formula & case & method & remark & kinetic isotope effect on the reverse rate, hydrogen over deuterium (at 125 °C) & kinetic isotope effect on the reverse rate, hydrogen over deuterium (at 400 °C) \\
\hline
V_O near the a-SiO$_{2}$/a-InGaZnO$_{4}$ interface & 0.8 Å into the amorphous InGaZnO4 from interface 1, total charge +2, reaction: among the atoms of H in the O vacancy + H on a nearby anion, a step that breaks Zn-O, Zn-O, O-H and Si-H and forms Ga-O, Zn-O, Zn-O, O-H and Si-H & r2SCAN + harmonic transition-state theory & one path at one site in one model; a more direct path may be much lower; an end point may not be fully relaxed; only one step of a longer route, starting from an intermediate; only H's modes are counted; no tunnelling; not checked against measurements & 2.9 & 1.7 \\